First-principles data

crystal  case  theory  remark  log10 of the Ru(0001)/SiOCH uptake rate ratio at 150 °C  log10 of the Ru(0001)/SiOCH uptake rate ratio at 250 °C  log10 of the Ru(0001)/SiOCH uptake rate ratio at 350 °C
bare Ru(0001) versus methylated amorphous SiO2 (a model of SiOCH), with 2.8 Si-CH3 and 1.4 OH per nm²  initial uptake of dicarbonyl(cyclopentadienyl)cobalt after the inhibitor acetylacetone (enol) (100 Pa; a layer with a one-molecule gap in each cell wherever it stays), precursor at 10 Pa  transition-state theory on r²SCAN+rVV10 (no better than guessing on published processes)  this method missed its lab check on sticking probabilities; first steps on ideal surfaces, not a film's selectivity; one patch of a glass that a learned potential made; the slab may have a lower form; this approach missed its lab check on selectivity; uptake on Ru(0001) is rough  19.4  15.9  13.9